When the point defect C(N) in GaAlNP (No. 115) (sublattice concentration 1/8) is calculated with r2SCAN, the substitutional energy is 2.40 eV.
When a (1 0 1)-oriented surface of SrNi2Ge2 (strontium nickel germanide) (No. 139) (d_slab = 3.8 Å) is calculated with PBEsol, the specific surface energy is 1.15 J m-2.
We ran r2SCAN on a (11-20)-oriented surface of Cu-Sn compound Cu3Sn (No. 194) (d_slab = 8.2 Å) and found that its specific surface energy is 1.15 J m-2.
When ScInAl2N4 (scandium indium aluminum nitride) (No. 12) is calculated with LDA, the calculated VBM–CBM gap is 1.89 eV.
We ran PET-MAD-S 1.6+D3(BJ) (machine-learned potential) on a (11-20)-oriented surface of SrMg2F6 (strontium magnesium fluoride) (No. 162) (d_slab = 5.2 Å) and found that its specific surface energy is 0.79 J m-2.
When a (1 0 1)-oriented surface of SrCo2Sb2 (strontium cobalt antimonide) (No. 139) (d_slab = 12.0 Å) is calculated with HSE06 (remark: doubtful: it includes the strain energy of another functional's geometry), the specific surface energy is 0.23 J m-2.
When breyite (CaSiO3) is calculated with HSE06, the lattice parameter a is 6.690 Å, the b-axis lattice constant is 6.737 Å and the unit-cell parameter c is 9.348 Å.
When the Mn-Zn compound MnZn12 (No. 204) is calculated with MVS, the DOS within ~0.4 eV of EF is 0.366 states/eV per atom, the spin polarization around the Fermi energy is -12.15 % and the largest on-site spin moment is 3.392 μ_B.
When the point defect Va(Zn)^{0} (site 2 of 6) in MgZn6Se5Te2 (No. 160) (simulation box of 42 atoms) is calculated with AM05, the largest on-site spin moment is 0.001 μ_B.
We ran BLYP on a (1 0 0)-oriented surface of Zr-Ir-Pt-Zn compound ZrIrPtZn (No. 119) (d_slab = 8.2 Å) (remark: doubtful: it includes the strain energy of another functional's geometry) and found that its specific surface energy is 1.66 J m-2.
We ran HSE06 on the Eu-Mg-Zn-Al compound Eu2MgZnAl6 (No. 21) and found that its formation energy is -0.28 eV/atom.
When Ga2Si2O7 (No. 14) is calculated with HSE03, the calculated max. energy gap near EF is 5.538 eV and the calculated ε(lowest unoccupied) − ε(highest occupied) is 5.538 eV.